AlN, B-for-Al substitution adjacent to an O-for-N substitution, charge 0, spin 1/2, about Cs symmetry, nucleus: N with 1 B at 1.59 Å and 3 Al at 1.92 Å, 1.59 Å from the atom with the most spin, mean of 2 alike; PBEsol on HSE06 geometries; ¹⁴N isotropic hyperfine coupling constant 12.5 MHz; ¹⁴N anisotropic hyperfine constant b (A∥ = a + 2b) 2.18 MHz; CQ(¹⁴N) 1.34 MHz; spin-up minus spin-down electron count in the atom's Voronoi cell 0.051 electrons
the aqueous cleavage of the Si-O bond of Si(OH)2F-OSi(OH)3 (a cluster model of SiO2) by HF2⁻, 1 further explicit water, etchant at 1 mol/L, associative path; ωB97M-V/SMD//B3LYP-D4 (remark: this method missed its lab check; with so few waters the barrier may be far off); Gibbs free energy barrier at 25 °C (largest rise from the reactants or any preceding minimum) 38.2 kJ mol⁻¹; log10(k_Eyring/s⁻¹) per bond at 25 °C with 1 mol/L etchant 6.1; dilute-limit log k at 25 °C (k = second-order Eyring rate constant per bond in M⁻¹ s⁻¹) 7.7